First-principles data

Formula, Space group, Method, Remark, Result
Gd1 I2 La1 Si2, P3m1, r²SCAN+rVV10, -, total magnetic moment per atom 0.00 μB per atom
Au5 Mg6 Pt1, Immm, r²SCAN, -, imaginary part of the dielectric constant due to interband transitions at 0.5 eV 32; imaginary part of the dielectric constant due to interband transitions at 0.75 eV 21; imaginary part of the dielectric constant due to interband transitions at 1 eV 22; imaginary part of the dielectric constant due to interband transitions at 1.25 eV 27; imaginary part of the dielectric constant due to interband transitions at 1.5 eV 32; imaginary part of the dielectric constant due to interband transitions at 2 eV 12
Ba3 I2 O5 Sc2, I4/mmm, r²SCAN+rVV10, -, main component Vzz of the EFG tensor at Sc 4.99 ×10²¹ V/m²; EFG asymmetry parameter η at the Sc site 0.00; abs(CQ) for Sc 26.5 MHz; highest NQR transition frequency for Sc 5.69 MHz; main component Vzz of the EFG tensor at I 11.0 ×10²¹ V/m²; EFG asymmetry parameter η at the I site 0.00
Cu1 Mg3 Rh2, P4/mmm, r²SCAN, -, DOS(EF) 0.32 per eV per atom
Mg2 Mo1 Nb1 O6, R3, r²SCAN+U, -, largest local spin moment inside an integration sphere 1.71 Bohr magnetons
Pd3Ag2Au4, C2/m, r²SCAN, -, CIELAB lightness 80; CIELAB a* 1; color parameter b* 5; C* 5
La3 Pt8 Y1, R3m, r²SCAN, -, calculated Eg 0.00 eV
Au6 In1 Zn2, C2/m, r²SCAN, -, cell volume per atom 19.1 A^3/atom
P1 Se1 U1, P4/nmm, r²SCAN, -, dip position in the reflection spectrum 510 nm; reflectance at the local minimum of the reflection spectrum 29 %
Fe3 Pd3 Pt2, Pmmm, r²SCAN, -, total magnetic moment per atom 1.46 μB per atom
Cs1 F6 Li1 Mo1, C2, r²SCAN+U, -, conduction-band effective mass along the [101] axis 31 m_0
Zr2PdCu3In2, P-4m2, r²SCAN, -, Fermi-level DOS projected onto Zr 4d orbitals (per eV per Zr atom) 0.50; Fermi-level DOS projected onto Pd 4d orbitals (per eV per Pd atom) 0.12; Fermi-level DOS projected onto Cu 3d orbitals (per eV per Cu atom) 0.055; Fermi-level DOS projected onto In 5s orbitals (per eV per In atom) 0.013; Fermi-level DOS projected onto In 5p orbitals (per eV per In atom) 0.18
C13H9ClF5N, Pc, r²SCAN+rVV10, -, splitting of the top two valence bands 0.00 eV
Al1 Pt2 Sb1 Ti2, I-42d, r²SCAN, -, electron density-of-states effective mass 1.2 m_0; effective conduction band density of states (300 K) 3.4e+19 cm⁻³; gap to the next-higher conduction band 0.00 eV; hole mass 2.4 m_0; hole density-of-states effective mass 9.4 m_0; Nv at 300 K 7.3e+20 cm⁻³
Ga3 Pt2 Ru1 Sc3, P-62m, r²SCAN, "metallic, and in good metals electrons carry most of the heat", electronic thermal conductivity from the Wiedemann–Franz law at 300 K 13 W/(m·K); K/μ 2.57; longitudinal elastic wave velocity (vl) 4.78 km s⁻¹; transverse wave speed cT 2.42 km s⁻¹; average acoustic velocity 2.71 km s⁻¹; θ_Debye 315 K; glass limit of κ_lat 0.81 W/(m·K)
Ge11 P3 Si18, P1, r²SCAN, -, worst-axis resistivity scaling figure of merit ρ0 × λ 83.7 ×10⁻¹⁶ Ω m²
Cu1 S3 Sc1 Sn1, Pnma, r²SCAN shifted to the HSE06 gap, -, refractive index n along [100] at λ = 589 nm 3.10; refractive index along the b axis at 589 nm 3.15; refractive index at 589 nm for light polarized along c 3.26
C11H11BrN2O2, P2_1, r²SCAN+rVV10, -, splitting of the top two valence bands 0.00 eV
Cl6 Cu1 Lu1 Rb2, Fm-3m, r²SCAN+rVV10, -, cell volume per atom 25.9 A^3/atom
Ca2 N3 V1, C2/c, r²SCAN, -, electron density-of-states effective mass 4.7 m_0; effective conduction band density of states (300 K) 2.5e+20 cm⁻³; gap to the next-higher conduction band 0.00 eV; hole mass 1.5 m_0; hole density-of-states effective mass 2.4 m_0; Nv at 300 K 9.5e+19 cm⁻³
Ga1 Sb6 Zr10, P-31m, r²SCAN, -, calculated Eg 0.00 eV
Ag1 Al1 S2, Pna2_1, r²SCAN, -, elastic stiffness constant C44 21.0 GPa; elastic stiffness constant C55 17.3 GPa; elastic stiffness constant C66 19.4 GPa
Cu3 Ge1 Mg2, R-3m, r²SCAN, -, imaginary part of the dielectric constant due to interband transitions at 3 eV 11; imaginary part of the dielectric constant due to interband transitions at 5 eV 5.4
Al1 Cr1 Mn1, P3m1, r²SCAN, -, closest Cr–Mn contact distance 2.52 Å; Al–Al nearest-neighbor distance 2.67 Å